Within PBEsol, Pb7SnSe8 in Fm-3m (+1% biaxial strain in the (001) plane) is found to have a theoretical band gap of 0.0 eV.